DFT results

With r2SCAN, we obtain for an O atom (bonded to 3 In and 1 Zn; 3.40 Å from the defect) at interstitial H (charge -1; as a hydroxyl; nearest metals Zn at 2.3 Å, In at 2.5 Å, In at 2.6 Å, In at 3.0 Å and Ga at 3.5 Å) in low-density amorphous InGaZnO4 (5.53 g/cm³) (remark: not checked against measurements; a learned potential made the glass; metals trap two of the electrons, and in HSE06 such forms are almost never as stable as charge +1; includes a lasting rearrangement of the glass; without the cell's charged background, about 0.2 eV higher per unit of positive charge; with the core hole its sign may differ) an initial-state O 1s binding energy relative to the average for oxygen in the defect-free film of -0.49 eV and a ΔE_B(O 1s, initial state) with respect to the same site in the defect-free cell of -0.13 eV.